## MgTi2O4 [Cmcm], +3% biaxial strain in the (001) plane
PBEsol+DMFT results
largest paramagnetic-state d-shell local moment at long times: 0.229 Bohr magnetons
max. d-shell μ_inst: 1.337 Bohr magnetons
ratio of the quasiparticle effective mass to the band mass: 1.484